{"formula": "SrIr2P2", "sg": "P32", "case": "Fe substituting for Ir (site 1 of 2), 1 in 18", "xc": "PBEsol+SOC", "net spin moment of the cell [μB]": 0.916, "largest spin moment on one atom [μB]": 0.820, "largest orbital moment on one atom, in size [μB]": 0.026}
{"formula": "tetragonal Cs2OsCl5Br", "sg": "No. 107", "case": "sulfur on the bromine site (S_Br), 1 in 4", "xc": "r2SCAN+D3(BJ)-ATM", "net spin moment of the cell [μB]": 9, "largest spin moment on one atom [μB]": 1.441}
{"formula": "artroeite (H2PbAlO2F3)", "case": "nitrogen on the oxygen site (N_O) (3-fold site), 1 in 8", "xc": "r2SCAN meta-GGA", "net spin moment of the cell [μB]": 1}
{"formula": "tetragonal La2GeMoO8", "sg": "No. 82", "case": "neutral lanthanum vacancy defect (Vac_La) (site 2 of 2), 24-atom cell", "xc": "r2SCAN meta-GGA", "net spin moment of the cell [μB]": 3, "largest spin moment on one atom [μB]": 0.612}
{"formula": "CmSe2", "sg": "P4/nmm", "case": "Te substituting for Se (8-fold site), 1 in 16", "xc": "DFT (PBEsol)", "net spin moment of the cell [μB]": 54.99, "largest spin moment on one atom [μB]": 6.657}
{"formula": "hexagonal RbLiCrO4", "sg": "No. 173", "case": "mercury on the lithium site (Hg_Li), 1 in 6", "xc": "vdW-DF2", "net spin moment of the cell [μB]": 1, "largest spin moment on one atom [μB]": 0.281}
{"formula": "monoclinic Al3B5N5P3", "sg": "No. 8", "case": "neutral aluminum vacancy defect (Vac_Al) (site 3 of 3), 32-atom cell", "xc": "DD-PBE0", "remark": "doubtful", "net spin moment of the cell [μB]": 0.500, "largest spin moment on one atom [μB]": 0.142}
{"formula": "BeZn3S2Se2", "sg": "Cmm2", "case": "neutral Be vacancy, 32-atom cell", "xc": "r2SCAN+D4", "remark": "doubtful: the moment doesn't fit the electron count, so bands are partly filled on this k-mesh", "net spin moment of the cell [μB]": 0.820, "largest spin moment on one atom [μB]": 0.147}
{"formula": "trigonal ordered Ga0.75Al0.25N", "sg": "No. 156", "case": "carbon on the nitrogen site (C_N) (site 8 of 8), 4.17% C", "xc": "DFT-LDA", "remark": "doubtful: the moment doesn't fit the electron count, so bands are partly filled on this k-mesh", "net spin moment of the cell [μB]": 0.813, "largest spin moment on one atom [μB]": 0.138}
{"formula": "orthorhombic SrMg2CrN4", "sg": "No. 31", "case": "oxygen on the nitrogen site (O_N) (site 1 of 3), 1 in 16", "xc": "r2SCAN+rVV10", "net spin moment of the cell [μB]": 1, "largest spin moment on one atom [μB]": 0.834}
{"formula": "tetragonal Rb3MnH5", "sg": "No. 140", "case": "cobalt on the manganese site (Co_Mn), 1 in 4", "xc": "AM05", "remark": "not the ground state", "net spin moment of the cell [μB]": 18, "largest spin moment on one atom [μB]": 4.126}
{"formula": "orthorhombic ordered Sn0.25Ge0.75O2", "sg": "No. 47", "case": "aluminum on the germanium site (Al_Ge) (site 3 of 3), 1 in 9", "xc": "r2SCAN meta-GGA", "remark": "doubtful", "net spin moment of the cell [μB]": 0.336, "largest spin moment on one atom [μB]": 0.051}
{"formula": "K2HN3C3O3", "sg": "Cmcm", "case": "As substituting for C (site 2 of 2), 1 in 6", "xc": "mBJ", "net spin moment of the cell [μB]": 1, "largest spin moment on one atom [μB]": 0.247}
{"formula": "monoclinic Bi2Se3O10", "sg": "No. 15", "case": "arsenic on the selenium site (As_Se) (3-fold site), 1 in 6", "xc": "DFT (PBEsol)", "net spin moment of the cell [μB]": 1, "largest spin moment on one atom [μB]": 0.166}
{"formula": "trigonal Mg3Cd3S2Se4", "sg": "No. 156", "case": "arsenic on the sulfur site (As_S) (next to 4 Mg), 1 in 8", "xc": "r2SCAN meta-GGA", "net spin moment of the cell [μB]": 1, "largest spin moment on one atom [μB]": 0.417}
{"formula": "rhombohedral Hf3Zr4VN8", "sg": "No. 166", "case": "neutral nitrogen vacancy defect (Va_N) (next to 3 Hf and 3 Zr), 32-atom cell", "xc": "HSE06 hybrid DFT", "net spin moment of the cell [μB]": 3.684, "largest spin moment on one atom [μB]": 2.118}
{"formula": "cubic MgO2", "sg": "No. 205", "case": "boron on the oxygen site (B_O), 3.12% B", "xc": "r2SCAN meta-GGA", "net spin moment of the cell [μB]": 1, "largest spin moment on one atom [μB]": 0.141}
{"formula": "monoclinic In3Ga2Al2Sb7", "sg": "No. 8", "case": "neutral indium vacancy defect (Vac_In) (site 2 of 3), 42-atom cell", "xc": "TM", "remark": "doubtful: the moment doesn't fit the electron count, so bands are partly filled on this k-mesh", "net spin moment of the cell [μB]": 0.759, "largest spin moment on one atom [μB]": 0.112}
{"formula": "cubic Cs2LiTlCl6", "sg": "No. 225", "case": "neutral cesium vacancy defect (Vac_Cs), 30-atom cell", "xc": "HSE06 hybrid DFT", "remark": "doubtful", "net spin moment of the cell [μB]": 1}
{"formula": "pyrochlore La2Zr2O7", "case": "calcium on the zirconium site (Ca_Zr), 1 in 8", "xc": "OFR2", "net spin moment of the cell [μB]": 1.999, "largest spin moment on one atom [μB]": 0.192}
{"formula": "monoclinic BaIrO3", "sg": "No. 12", "case": "indium on the iridium site (In_Ir) (site 3 of 4), 1 in 6", "xc": "HSE06 hybrid DFT", "net spin moment of the cell [μB]": 4, "largest spin moment on one atom [μB]": 0.853}
{"formula": "rhombohedral K4CdBi2", "sg": "No. 166", "case": "neutral bismuth vacancy defect (Vac_Bi), 28-atom cell", "xc": "DFT-LDA", "remark": "doubtful", "net spin moment of the cell [μB]": 0.000, "largest spin moment on one atom [μB]": 0.000}
{"formula": "tetragonal CsLi2BaBr5", "sg": "No. 123", "case": "lanthanum on the barium site (La_Ba), 1 in 4", "xc": "r2SCAN meta-GGA", "net spin moment of the cell [μB]": 1, "largest spin moment on one atom [μB]": 0.524}
{"formula": "Al7P3As3Sb", "sg": "Imm2", "case": "neutral P vacancy (site 2 of 3), 28-atom cell", "xc": "DFT-LDA", "remark": "doubtful", "net spin moment of the cell [μB]": 0.000, "largest spin moment on one atom [μB]": 0.000}